Simulation summary

* oxygen vacancy in low-density amorphous InGaZnO4 (4.75 g/cm³), 168-atom supercell, sample 8: HSE (remark: a learned potential made the glass; not checked against measurements; the RPA puts such levels lower in energy) (+2/0) charge transition level below the conduction band minimum, between the most stable site of each charge state 0.24 eV